Ag2BeSnS4 (space group I-4) was studied in G0W0@r2SCAN (with r2SCAN's spin-orbit coupling added), where its calculated smallest direct gap from G0W0 with spin-orbit coupling equals 2.16 eV and its calculated minimum direct gap minus fundamental gap from G0W0 with spin-orbit coupling equals 0.00 eV.
Mn₃Pd₅ intermetallic (space group Cmmm, No. 65) was studied in the RPA on formation and cohesion (on r2SCAN's orbitals) (remark: from α-Mn), where its random-phase-approximation (RPA) formation energy equals -0.529 eV per atom.